Calculated properties

At the harmonic transition-state theory on optB88-vdW//rev-vdW-DF2 level, the reaction Rh(Me-amd)(CO)2* → Rh(CO)2* + Me-amd* on Rh(111) precovered with 10.2 Si per nm² (1.57 nm² cell, Me-amd: N,N'-dimethylacetamidinate) (remark: the same calculation in rev-vdW-DF2 missed its lab check on clean surfaces' barriers; the surface itself rearranges; may be too fast, as any rise to the separated fragments isn't counted) shows a decadic logarithm of the forward rate coefficient in s⁻¹ at 200 °C of 12.0, a decadic logarithm of the forward rate coefficient in s⁻¹ at 300 °C of 12.1, a decadic logarithm of the forward rate coefficient in s⁻¹ at 400 °C of 12.2 and a reactive sticking coefficient at 300 °C (log10) of 0.0.

At the rev-vdW-DF2 level, the bond scission of adsorbed CH3CH2CH2 that gives CH3CHCH2* and H* on iridium (100) shows a C-H bond length in the transition state (breaking bond) of 1.47 Å, a transition-state imaginary-mode wavenumber with immobile slab atoms, sign dropped of 772 cm⁻¹, a Bader charge on the adsorbate in the transition state (net) of 0.00 e and a ZPE difference between transition state and initial state of -0.11 eV.

According to PBE0-D3(BJ)//ωB97X-D3(BJ), the gas-phase oxidative addition of CH3CH2I to IrCl3 to form Ir(C2H5)Cl3I (remark: the same calculation in ωB97M-V missed its lab check on transition metals' reaction enthalpies; strong spin-orbit coupling is left out; the path may end in a higher isomer of the product) has an enthalpy of reaction at 298 K of -91.5 kJ mol⁻¹.

According to DFT (LDA), BaTiO3 (perovskite, 8 f.u. cell, 4 Na in place of Ba, 4 Ta in place of Ti) (1 SQS, stress = 0, SG Cc, pseudocubic a ≤ b ≤ c) (remark: not checked against measurements) has a unit cell parameter a of 3.927 Å, a lattice constant b of 3.947 Å, a c of 3.947 Å, a formula-unit volume of 61.17 Å³, an average cation–anion–cation bond angle between linked octahedra of 174.7 degrees and a largest absolute difference between a cell angle and 90° of 0.2 degrees.

At the PBEsol at r²SCAN's lattice level, the P(Si)–Al(Si) complex in 3C-SiC (F-43m) (3C polytype, charge state 0, point group Cs) shows a mean separation of the defect's phosphorus atom from 4 neighbouring carbon atoms of 1.815 Å.

According to DFT (r2SCAN), the 12 In atoms in amorphous In-Zn oxide (In:Zn = 1:5) (defect-free, quenched sample 3) (remark: not checked against measurements; a learned potential made the glass) has an initial-state σ(ΔEB) of In 1s across atoms of 0.31 eV, a lowest initial-state In 1s core-level shift (CLS) with respect to the mean binding energy of -0.54 eV and a largest positive deviation of the initial-state In 1s core-electron binding energy (CEBE) from its mean over the atoms of 0.50 eV.

According to HSE06 (relaxed in HSE06), the O-site F dopant in amorphous InGaZnO (In/Ga/Zn = 1/3/6) (in place of an O atom that was bonded to two Ga (1.87, 1.95 Å) and two Zn (1.99, 2.33 Å)) (remark: a learned potential made the glass; not checked against measurements; one site in one model) has a Fermi level, counted upwards from the conduction band minimum, at which the ion takes two electrons and parts into a neutral O vacancy and a distant ion (charge +1) of 0.37 eV.

According to hybrid DFT (HSE06), the Al(Zn)–Al(Zn) complex in sphalerite (ZnS) (charge-state-specific ground-state geometry) (remark: not checked against measurements) has a P_min (q = 0), lowest principal value of the elastic dipole tensor Pij (P > 0 for expansion) of -1.8 eV, an intermediate eigenvalue of the elastic dipole tensor in charge state 0 (positive for lattice expansion) of 0.9 eV and a maximum eigenvalue of the elastic dipole tensor Pij for q = 0 (positive = expansive) of 2.0 eV.